compound & symmetry & system & theory & result \\
\hline
Cd1 Cu2 Ge1 S1 Se3 & Cm & - & DFT (r2SCAN) & band gap's slope at 300 K (by thermal expansion) -0.10 meV/K; band gap's zero point shift (by thermal expansion) -18 meV; band gap's shift at 300 K (by thermal expansion) -36 meV \\
HfV2O6 & C2/m & at 600 K & r2SCAN+U & frequency below which heat is carried in 100 nm grains (50%) 77 cm-1; frequency below which heat is carried in 100 nm grains (90%) 652 cm-1 \\